Computed values

Task: estimate the rev-vdW-DF2 result for the step in which adsorbed cyclo[CH(SiI3)CHCHCHCH] gives up I to the Si-terminated ZrSi2(021) surface (axes c < a < b), leaving cyclo[CH(SiI2)CHCHCHCH]*.
Answer: Si–I distance in the transition state, breaking bond 2.75 Å, rigid-slab imaginary frequency at the first-order saddle point, given as a positive number 34 1/cm, net charge on the adsorbate at the saddle point (Bader partitioning) -1.31 e and ZPVE correction to the forward barrier height -0.01 eV

Task: estimate the rev-vdW-DF2 result for the reaction SiCl2I2* → SiCl2I* + I* on Co/Si-terminated CoSi2(110).
Answer: Si–I distance in the transition state, breaking bond 2.97 Å, rigid-slab imaginary frequency at the first-order saddle point, given as a positive number 15 1/cm, net charge on the adsorbate at the saddle point (Bader partitioning) -0.31 e and ZPVE correction to the forward barrier height -0.03 eV

Task: estimate the rev-vdW-DF2 result for I atom transfer from adsorbed SiHI to the Si-terminated Mo5Si3(110) surface, leaving SiH*.
Answer: Si–I distance in the transition state, breaking bond 2.76 Å, rigid-slab imaginary frequency at the first-order saddle point, given as a positive number 46 1/cm, net charge on the adsorbate at the saddle point (Bader partitioning) -0.26 e and ZPVE correction to the forward barrier height -0.02 eV